DFT results

formula & space group & case & theory & remark & result \\
\hline
InPd5Se & P4/mmm, #123 & r2SCAN structure & r2SCAN & - & resistivity–mean free path product for transport along a, constant-λ approximation 19.3 ×10⁻¹⁶ Ω m²; ρλ along the c axis at constant λ 18.5 ×10⁻¹⁶ Ω m²; constant-mean-free-path ρλ (harmonic mean over the three principal axes) 19.0 ×10⁻¹⁶ Ω m² \\
non-crystalline Ga-Zn oxide of metal composition Ga:Zn = 1:5 & - & O atom (bonded to 1 Ga and 3 Zn; 3.81 Å from the defect) at an O vacancy holding one H (charge +1; as H on metal; the missing O was bonded to 1 Ga and 2 Zn; nearest metals Ga at 1.9 Å, Zn at 2.0 Å, Zn at 2.6 Å, Zn at 2.8 Å and Zn at 2.9 Å) & LAK on r2SCAN geometries & such values missed their lab check; a learned potential made the glass; includes a lasting rearrangement of the glass & C_Q(¹⁷O) -2.72 MHz \\
gas-phase abstraction Rh(acac)3 + OH → Rh(CH3C(O)CHC(CH2)O)(acac)2 + H2O & - & acac: acetylacetonate & ωB97M-V//ωB97X-D3(BJ) & this method missed its lab check on activation energies & enthalpic barrier at 298 K from infinitely separated reactants along the doublet reaction path -9.2 kJ mol⁻¹ \\
Ta3N5 (amorphous) & - & reaction Ta-N + H2O → Ta-OH + H-N of one molecule with one Ta-N bond, at one 2.06 Å bond picked for a low transition state, with the attacked Ta bonded to 6 N, and the leaving N to 3 Ta at angles of 103° and 119° to the bond & r2SCAN+rVV10 & a learned potential made the glass; other bonds change too; the attacked bond doesn't fully break & ZPE correction to the TS energy (relative to the gas-phase molecule and the empty glass) -0.02 eV; zero-point contribution to the energy of reaction (referenced to the isolated molecule and pristine glass) 0.09 eV \\
free-standing HfO2 slab (parent phase: polar orthorhombic Pca21, orientation: (111), cation layers: 5) & - & polar axis c, 1×2 cell, with 1 × (O²⁻ added on the positive face and O²⁻ taken off on the negative face) per 90 Å² cell & r2SCAN+rVV10 & not checked against measurements & (d_1,2 − d_bulk)/d_bulk for cation planes numbered from the +P face 0.7 %; (d_2,3 − d_bulk)/d_bulk for cation planes numbered from the +P face -0.2 %; (d_3,4 − d_bulk)/d_bulk for cation planes numbered from the +P face 0.1 %; (d_4,5 − d_bulk)/d_bulk for cation planes numbered from the +P face 0.0 % \\
diamond-cubic germanium & - & P-P pair (P_Ge–P_Ge), in its lowest form at each charge & DD-r2SCAN & the pair may not be bound & donor level (0/+1) above E_v 0.28 eV; linear pressure coefficient of ε(+1/0) − E_VBM 15 meV/GPa; d(E_C − E_T)/dp, +1/0 level 33 meV/GPa \\
thermal ALD of Al3Sc on Al/Sc-terminated Al3Sc(111) from Sc(Me-amd)Cp2, then AlH3(N(CH3)3) & - & doses: 10 Pa for 2 s then 100 Pa for 10 s, with 5 s purges, Me-amd: N,N'-dimethylacetamidinate & a mean-field microkinetic model on rev-vdW-DF2 (worse than guessing on published processes) & this model missed its lab check; the model has no sink for the precursor's carbon, so any that stays limits growth; saturation is unsure, as dense layers rebuild the surface; the cycles deposit an excess of the co-reactant's metal, with solid AlN favoured; the co-reactant alone keeps depositing its own metal; the cycles swing, perhaps falsely, and their mean is taken & net Al growth per cycle at 400 °C 5200 atoms/nm²; net Sc growth per cycle at 400 °C 0.017 atoms/nm² \\
the gas-phase ion-pair formation e⁻ + HfCl2Br → HfCl2⁺ + Br⁻ + e⁻ & - & - & PBE0-D3(BJ)//ωB97X-D3(BJ) & not checked against measurements & thermochemical onset at 0 K 8.71 eV \\
bare W(110) surface & - & C atom (in C5H15N2Si; bonded to 3 H and N; one of 4 alike) of reacted SiMe2(NMe2)2 (split into C5H15N2Si (on W) and CH3 (on W)), coverage 0.88 per nm² & RPBE ΔSCF on r2SCAN+rVV10 geometries & its lab check passed, but had no case like this; other products may be lower; the hole is probably overscreened in this small cell; a charge-transfer final state, so the main line may lie higher & C 1s XPS peak position on a Fermi-referenced binding-energy scale calibrated with one measured line 286.11 eV \\
gas-phase dissociative electron attachment e⁻ + TiMeF → TiMe⁻ + F & - & - & CCSD(T)//ωB97X-D3(BJ) & not checked against measurements & thermochemical onset at 0 K 5.66 eV \\
RuCpEt(CO)2 adsorbed on α-cristobalite SiO2(101) with 2.4 OSiMe3 and 2.4 OH per nm² & - & coverage 0.61 per nm², intact & r2SCAN+rVV10 & not checked against measurements; one of several forms of this termination & E_ad (negative values indicate attraction to the surface) -0.56 eV \\
the reaction CO* → C* + O* on Mo(110) precovered with 8.9 C per nm² & - & 1.12 nm² cell & RPBE//rev-vdW-DF2 & the layer has a lower arrangement that the search missed; the surface itself rearranges; the layer rearranges into a higher form than its reference, and a lower one may exist; may include a further rebuilding of the surface; any barrier to entering the layer is left out & E_TS − E(gas-phase reactant) -0.91 eV \\